Calculated properties

hybrid DFT (HSE06) gives Mg<sub>2</sub>Ba<sub>3</sub>Sb<sub>2</sub>Te<sub>2</sub> (R-3m, #166) an E<sub>f</sub> of -1.42 eV per atom.
DFT (r2SCAN) predicts that In<sub>2</sub>CoAc<sub>4</sub>Ba<sub>2</sub> (Immm, #71) (remark: the magnetic order is undecided) has a net magnetization of 0.00 Bohr magnetons per atom.
r2SCAN+rVV10 gives VCrO<sub>5</sub> (Pnma, #62) a mean atomic volume of 12.3 Å³ per atom.
DFT (r2SCAN) gives Sc2Ni2Si (Immm) a net magnetization of 0.00 Bohr magnetons per atom.